DFT results

Cs4NaSnWO3F9 (space group P2_1/m), (112) face | DFT (r2SCAN) | surface energy: 0.2 J/m²
Ti3NbN4 (space group I4/mmm), H_i defect | DFT (r2SCAN) | change of the cell's net moment with one H atom added: 0.00 μB
Mn3Ir3Pd2 (space group P4mm) | DFT (r2SCAN) | calculated band gap: 0.0 eV
ThNi2Ge2 (space group I4/mmm) | DFT (r2SCAN) | density: 9.80 g/cm³ | energy above competing phases: 21 meV/atom | cohesive energy: 5.32 eV/atom | states at Fermi level: 0.50 per eV per atom
SbSe2 (space group C2/m) | r²SCAN+rVV10 | volume: 27 Å³ per atom
Tm3Bi13O24 (space group R3) | DFT (r2SCAN) | bulk modulus: 56 GPa
PtSeCl (space group Pmmn) | rev-vdW-DF2 | volume: 22 Å³ per atom
Cu3Ga3Te4Se2 (space group C2) | r²SCAN+rVV10 | density: 5.90 g/cm³ | energy above competing phases: 17 meV/atom | cohesive energy: 3.46 eV/atom
Ca4SnSe5 (space group I4/m) | r²SCAN+rVV10 | density: 4.28 g/cm³ | energy above competing phases: 24 meV/atom | cohesive energy: 4.52 eV/atom
cinnabar-type HgTe, (11-20) face | r²SCAN+rVV10 | surface energy: 0.3 J/m²
Sr3MgCdAs2Se2 (space group R3m), V_Se⁰ defect, Se-rich limit | r²SCAN+rVV10 | formation energy: 5.2 eV
Sr6Zn3Ga2Sn2Se16 (space group I2_13) | r²SCAN+rVV10 | shear modulus: 20 GPa | Young's modulus: 52 GPa